Computed values

Compound; Case; Theory; Result
gaseous CoF4; name: cobalt tetrafluoride; ωB97M-V without VV10//ωB97X-D3(BJ); dipole moment 0.00 D
single gas-phase pair of neutral Ni and Ge atoms; lowest state identified, negative values mean the germanium end is negative; scalar-relativistic r2SCAN; dipole moment (2 Å apart) -0.69 D
gaseous Ru(cymene)(tmm); cymene: p-cymene, tmm: trimethylenemethane; ωB97X-D3(BJ); dipole moment 2.53 D
single gas-phase pair of neutral Ti and Sb atoms; lowest state identified, negative values mean the antimony end is negative; scalar-relativistic r2SCAN; "dipole moment (2 Å apart) -4.14 D; dipole moment (2.2 Å apart) -5.00 D; dipole moment (2.4 Å apart) -5.31 D"
single gas-phase pair of neutral F and In atoms; lowest state identified, negative values mean the indium end is negative; scalar-relativistic r2SCAN; "dipole moment (1.1 Å apart) -4.23 D; dipole moment (1.2 Å apart) -2.94 D; dipole moment (1.3 Å apart) -1.94 D; dipole moment (1.4 Å apart) -1.11 D; dipole moment (1.5 Å apart) -0.35 D; dipole moment (1.6 Å apart) 0.37 D"
gaseous Zn(OH)(dmap); name: (1-dimethylamino-2-propoxo)(hydroxo)zinc; ωB97M-V without VV10//ωB97X-D3(BJ); dipole moment 3.37 D
gaseous InEt2; -; PBE0-D3(BJ); "dipole moment 0.46 D; HOMO energy -4.77 eV; calculated HOMO-LUMO gap 2.58 eV; zero-point energy 333.9 kJ/mol; standard entropy at 298 K 397 J/(mol K); harmonic wavenumber of the strongest infrared band 3020 cm-1"
single gas-phase pair of neutral H and Re atoms; lowest state identified, negative values mean the rhenium end is negative; scalar-relativistic r2SCAN; "dipole moment (0.07 Å apart) 0.06 D; dipole moment (0.1 Å apart) 0.08 D; dipole moment (0.125 Å apart) 0.10 D; dipole moment (0.15 Å apart) 0.14 D; dipole moment (0.2 Å apart) 0.16 D; dipole moment (0.25 Å apart) 0.21 D"
gaseous SnCl2(NMe2)2; name: dichlorobis(dimethylamido)tin; ωB97M-V without VV10//ωB97X-D3(BJ); dipole moment 2.55 D
gaseous MoCp2F; name: bis(cyclopentadienyl)fluoromolybdenum; ωB97M-V without VV10//ωB97X-D3(BJ); dipole moment 3.09 D
gaseous WCl5(SH); -; PBE0-D3(BJ); "dipole moment 1.48 D; HOMO energy -8.22 eV; calculated HOMO-LUMO gap 3.28 eV; zero-point energy 44.1 kJ/mol; standard entropy at 298 K 447 J/(mol K); harmonic wavenumber of the strongest infrared band 369 cm-1"
single gas-phase pair of neutral Sb and Tl atoms; lowest state identified, negative values mean the thallium end is negative; scalar-relativistic r2SCAN; "dipole moment (0.9 Å apart) -0.19 D; dipole moment (1 Å apart) -1.75 D; dipole moment (1.1 Å apart) -0.88 D; dipole moment (1.2 Å apart) -0.16 D; dipole moment (1.3 Å apart) 0.35 D; dipole moment (1.4 Å apart) 0.70 D"